First-principles data

| Crystal | Space group | Theory | Result |
|---|---|---|---|
| AlAgP2Se6 | C2 | r2SCAN+rVV10 shifted to the HSE06 gap | refractive index at long wavelengths 2.80; electronic permittivity 7.83; refractive index at 589 nm 3.12; birefringence at long wavelengths 0.559; birefringence at 589 nm 0.804; onset of direct absorption at 1 per μm 2.53 eV |
| PdBrCl | P21/c | r2SCAN+rVV10 shifted to the HSE06 gap | refractive index at long wavelengths 2.76; electronic permittivity 7.62; refractive index at 589 nm 3.61; birefringence at long wavelengths 0.408; birefringence at 589 nm 1.225; onset of direct absorption at 1 per μm 2.34 eV |
| Sr3Si4P6 | P21/m | r2SCAN shifted to the HSE06 gap | refractive index at long wavelengths 2.92; electronic permittivity 8.51; refractive index at 589 nm 3.30; birefringence at long wavelengths 0.158; birefringence at 589 nm 0.229; onset of direct absorption at 1 per μm 2.19 eV |
| C8H7ClO3 | P21 | r2SCAN+rVV10 shifted to the HSE06 gap | refractive index at long wavelengths 1.73; electronic permittivity 2.98; refractive index at 589 nm 1.76; birefringence at long wavelengths 0.237; birefringence at 589 nm 0.265; Abbe number 28 |
| Ga2SrI8 | C2/m | r2SCAN shifted to the HSE06 gap + spin-orbit coupling | refractive index at long wavelengths 1.96; electronic permittivity 3.85; refractive index at 589 nm 2.05; birefringence at long wavelengths 0.054; birefringence at 589 nm 0.061; Abbe number 14 |
| Fe5O3F7 | C2 | r2SCAN+U shifted to the HSE06 gap | refractive index at long wavelengths 1.92; electronic permittivity 3.70; refractive index at 589 nm 2.00; birefringence at long wavelengths 0.272; birefringence at 589 nm 0.252; onset of direct absorption at 1 per μm 1.51 eV |
| C5H8S2 | P21/c | r2SCAN+rVV10 shifted to the HSE06 gap | refractive index at long wavelengths 1.80; electronic permittivity 3.23; refractive index at 589 nm 1.83; birefringence at long wavelengths 0.069; birefringence at 589 nm 0.076; Abbe number 38 |
| Mg3K2O4 | C2/c | r2SCAN shifted to the HSE06 gap | refractive index at long wavelengths 1.63; electronic permittivity 2.66; refractive index at 589 nm 1.66; birefringence at long wavelengths 0.006; birefringence at 589 nm 0.006; Abbe number 38 |
| LiBaBiS3 | P21/m | r2SCAN shifted to the HSE06 gap + spin-orbit coupling | refractive index at long wavelengths 2.73; electronic permittivity 7.44; refractive index at 589 nm 3.19; birefringence at long wavelengths 0.143; birefringence at 589 nm 0.298; onset of direct absorption at 1 per μm 1.96 eV |
| UKRbS4 | Cmcm | r2SCAN shifted to the HSE06 gap + spin-orbit coupling | refractive index at long wavelengths 2.62; electronic permittivity 6.87; refractive index at 589 nm 2.66; birefringence at long wavelengths 0.306; birefringence at 589 nm 0.260; onset of direct absorption at 1 per μm 1.18 eV |
| Ir2VYSb2 | Pmn2_1 | r2SCAN shifted to the HSE06 gap | refractive index at long wavelengths 4.04; electronic permittivity 16.3; refractive index at 589 nm 5.52; birefringence at long wavelengths 0.083; birefringence at 589 nm 0.465; onset of direct absorption at 1 per μm 1.75 eV |
| PbN2H6Cl2 | C2/m | r2SCAN+rVV10 shifted to the HSE06 gap | refractive index at long wavelengths 1.75; electronic permittivity 3.07; refractive index at 589 nm 1.80; birefringence at long wavelengths 0.098; birefringence at 589 nm 0.110; Abbe number 25 |
| ZnMg2F6 | Pnnm | r2SCAN shifted to the HSE06 gap | refractive index at long wavelengths 1.40; electronic permittivity 1.97; refractive index at 589 nm 1.41; birefringence at long wavelengths 0.025; birefringence at 589 nm 0.026; Abbe number 110 |
| C9H18N2O4 | P21 | r2SCAN+rVV10 shifted to the HSE06 gap | refractive index at long wavelengths 1.55; electronic permittivity 2.41; refractive index at 589 nm 1.57; birefringence at long wavelengths 0.049; birefringence at 589 nm 0.051; Abbe number 59 |
| BaSnTe3 | C2/m | r2SCAN+rVV10 shifted to the HSE06 gap | refractive index at long wavelengths 3.06; electronic permittivity 9.38; refractive index at 589 nm 3.21; birefringence at long wavelengths 0.538; birefringence at 589 nm 0.248; onset of direct absorption at 1 per μm 1.33 eV |
| InYLi2S4 | P2/m | r2SCAN shifted to the HSE06 gap | refractive index at long wavelengths 2.42; electronic permittivity 5.84; refractive index at 589 nm 2.57; birefringence at long wavelengths 0.083; birefringence at 589 nm 0.108; onset of direct absorption at 1 per μm 2.67 eV |